Calculated properties

In2S3 (Pbam) | HSE06+D3(BJ) | calculated Eg (direct) 2.132 eV | hole effective mass (harmonic mean over directions) 0.788 mₑ; vs observed: In2S3 (β, I41/amd): smallest direct gap 2.03 eV (300 K, optical)
Ag1 In2 Mg9 (P4/mmm), neutral silver on the indium site, 48-atom supercell, referenced to the pure elements | LDA (remark: doubtful: it includes the strain energy of another functional's geometry) | energy of formation 0.16 eV
Mg2Zr2Zn (I4/mmm) | SG4 | N(E) within ~0.4 eV of EF 0.750 states/eV per atom
La3 Sn3 Y2 (P6_3/mcm), cadmium incorporated on the tin sublattice, site fraction 1/12 | PET-OMAD-S (machine-learned potential) | energy of substitution 1.42 eV